{"compound": "BaSrAuGe2Si", "space_group": "Fmmm", "system": "(001) surface, ending in half a plane of Ba over 2 Ge", "method": "DFT-r2SCAN", "specific surface energy [J/m²]": 0.92}
{"compound": "CsMnF₄", "space_group": "P4/n, #85", "system": "(001)-oriented surface, terminated by half a plane of Cs over Cs", "method": "r²SCAN+U", "specific surface energy [J/m²]": 0.34}
{"compound": "Ba₄P₂O", "space_group": "Cmce, #64", "system": "(001)-oriented surface, terminated by half a plane of Ba over Ba", "method": "r²SCAN+rVV10", "specific surface energy [J/m²]": 0.59}
{"compound": "CaNbF7", "space_group": "P21/m", "system": "(11-1) surface, ending in F over 3 F", "method": "DFT-r2SCAN", "specific surface energy [J/m²]": 0.25}
{"compound": "Al₄SnO₇", "space_group": "Pmn2₁, #31", "system": "(110)-oriented surface, terminated by Al over O", "method": "DFT-r2SCAN", "specific surface energy [J/m²]": 1.23}
{"compound": "Ba₂YCu₅S₆", "space_group": "C2/m, #12", "system": "(100)-oriented surface, terminated by Ba over S", "method": "DFT-r2SCAN", "specific surface energy [J/m²]": 0.76}
{"compound": "CuC₅N₂H₅I", "space_group": "P1̄, #2", "system": "(121)-oriented surface, terminated by I over H and 2 H", "method": "r²SCAN+rVV10", "specific surface energy [J/m²]": 0.17}
{"compound": "Hf₂AlN", "space_group": "R3̄m, #166", "system": "(101̄1)-oriented surface, terminated by half a plane of Al over Hf", "method": "DFT-r2SCAN", "specific surface energy [J/m²]": 1.97}
{"compound": "walstromite (BaCa₂Si₃O₉)", "system": "(001)-oriented surface, terminated by O over 2 O", "method": "DFT-r2SCAN", "specific surface energy [J/m²]": 0.42}
{"compound": "pyrochlore Gd₂Ru₂O₇", "system": "(110)-oriented surface, terminated by half a plane of O over half a plane of GdRu, half a plane of O and GdRuO₃", "method": "DFT-r2SCAN", "specific surface energy [J/m²]": 1.42}
{"compound": "SrRh₆SiAs₃", "space_group": "P6̄m2, #187", "system": "(112̄0)-oriented surface, terminated by As over 2 Rh", "method": "DFT-r2SCAN", "specific surface energy [J/m²]": 1.64}
{"compound": "monoclinic BaBiO3", "space_group": "C2/m", "system": "(20-1) surface, ending in half a plane of Bi over 2 O", "method": "DFT-r2SCAN", "specific surface energy [J/m²]": 0.72}
{"compound": "DyCr₂Si₂", "space_group": "I4/mmm, #139", "system": "(001)-oriented surface, terminated by half a plane of Dy over Si", "method": "DFT-r2SCAN", "specific surface energy [J/m²]": 2.11}
{"compound": "Sr2CoRhO5", "space_group": "Cmc21", "system": "(010) surface, ending in half a plane of O over Co", "method": "r²SCAN+U", "specific surface energy [J/m²]": 0.72}
{"compound": "Sc₂ZrMoO₈", "space_group": "Cmmm, #65", "system": "(010)-oriented surface, terminated by 2 O over Sc₂ZrMoO₄", "method": "DFT-r2SCAN", "specific surface energy [J/m²]": 0.53}
{"compound": "K₂GeAs₂", "space_group": "Ibam, #72", "system": "(130)-oriented surface, terminated by K over As and As", "method": "r²SCAN+rVV10", "specific surface energy [J/m²]": 0.34}
{"compound": "U₂W₃Si₄", "space_group": "P2₁/c, #14", "system": "(010)-oriented surface, terminated by UW over Si", "method": "DFT-r2SCAN", "specific surface energy [J/m²]": 2.07}
{"compound": "SrNi₂Rh₃", "space_group": "P6/mmm, #191", "system": "(101̄1)-oriented surface, terminated by half a plane of Rh over Ni", "method": "DFT-r2SCAN", "specific surface energy [J/m²]": 1.85}
{"compound": "Y₂AgAuS₄", "space_group": "P6̄m2, #187", "system": "(0001)-oriented surface, terminated by half a plane of Ag over S", "method": "r²SCAN+rVV10", "specific surface energy [J/m²]": 0.39}
{"compound": "Y2Ru2O7", "space_group": "Fd-3m", "system": "(110) surface, ending in half a plane of O over half a plane of YRu, half a plane of O and YRuO3", "method": "DFT-r2SCAN", "specific surface energy [J/m²]": 1.49}
{"compound": "Ti3P", "space_group": "P42/n", "system": "(001) surface, ending in Ti (out of TiP) over P (out of TiP) and Ti", "method": "DFT-r2SCAN", "specific surface energy [J/m²]": 2.15}
{"compound": "Hf₂CuSb₃", "space_group": "P4̄m2, #115", "system": "(110)-oriented surface, terminated by half a plane of Hf₂Sb₂ over CuSb", "method": "DFT-r2SCAN", "specific surface energy [J/m²]": 0.61}
{"compound": "YIrO₄", "space_group": "P2₁/c, #14", "system": "(101̄)-oriented surface, terminated by half a plane of O over half a plane of O and O", "method": "DFT-r2SCAN", "specific surface energy [J/m²]": 1.66}
{"compound": "CsI4", "space_group": "P21/c", "system": "(100) surface, ending in half a plane of I over half a plane of I and I", "method": "r²SCAN+rVV10", "specific surface energy [J/m²]": 0.18}
{"compound": "GdMoO4Cl", "space_group": "C2/m", "system": "(110) surface, ending in Cl over O", "method": "DFT-r2SCAN", "specific surface energy [J/m²]": 0.49}
{"compound": "FeNi₃", "space_group": "P6₃/mmc, #194", "system": "(101̄0)-oriented surface, terminated by FeNi over 2 Ni", "method": "DFT-r2SCAN", "specific surface energy [J/m²]": 2.34}
{"compound": "vacancy-ordered double perovskite Rb₂PdBr₆", "space_group": "Fm3̄m, #225", "system": "(111)-oriented surface, terminated by RbBr₃ over Pd", "method": "r²SCAN+rVV10", "specific surface energy [J/m²]": 0.18}
{"compound": "CuNbO₃", "space_group": "P2₁/c, #14", "system": "(100)-oriented surface, terminated by O over CuNbO", "method": "DFT-r2SCAN", "specific surface energy [J/m²]": 0.84}
{"compound": "Ca₃Pd₂", "space_group": "R3̄, #148", "system": "(101̄1)-oriented surface, terminated by Pd over Ca", "method": "DFT-r2SCAN", "specific surface energy [J/m²]": 0.68}
{"compound": "YAsTe", "space_group": "Pnma, #62", "system": "(101)-oriented surface, terminated by YTe over Te", "method": "r²SCAN+rVV10", "specific surface energy [J/m²]": 0.85}
{"compound": "wolframite-type InVO4", "space_group": "P2/c", "system": "(001) surface, ending in O over O and InV", "method": "DFT-r2SCAN", "specific surface energy [J/m²]": 1.07}
{"compound": "SrRhPt", "space_group": "Imma, #74", "system": "(011)-oriented surface, terminated by half a plane of Pt over Sr", "method": "DFT-r2SCAN", "specific surface energy [J/m²]": 1.29}